Calculated properties

According to r2SCAN+rVV10, the etch step (*Si)Si(OH)3 + HF(g) → *SiH + SiF(OH)3(g) (HF breaking the last Si-Si back bond; once the site has reacted with 2 H2O) on Si(100)-(2×1) surface with every surface dimer terminated by one H per atom (1.18 nm² supercell) has a ZPVE correction to the activation barrier from the adsorbed state of -0.14 eV, a ΔZPE of the transition state relative to the separated reactants of -0.04 eV, a zero-point energy contribution to the adsorption energy prior to reaction of 0.1 eV and a zero-point vibrational energy correction to the overall reaction energy, separated reactants to separated products of 0.00 eV.

At the r2SCAN+rVV10 level, the reaction Hf-O-H* + SiMe3(NMe2) → Hf-O-SiMe3* + HNMe2 (next cycle's ligand exchange; following O-H* + HfCl4 → O-HfCl3* + HCl and then O-HfCl3* + H2O → O-HfCl2(OH)* + HCl and then O-HfCl2(OH)* + H2O → O-HfCl(OH)2* + HCl and then O-HfCl(OH)2* + H2O → O-Hf(OH)3* + HCl; the grafted Hf is bonded to one O and one OH of the surface) on hydroxylated α-cristobalite SiO2(101) with 4.9 single silanols per nm² (1.63 nm² supercell) shows a difference in zero-point energy between the transition state and the adsorbed state of 0.08 eV, a ZPE(TS) − ZPE(separated reactants) of 0.08 eV, a ZPE contribution to the adsorption energy of the precursor state before reaction of 0.00 eV and a zero-point vibrational energy (ZPVE) correction to the reaction energy between separated reactants and separated products of 0.09 eV.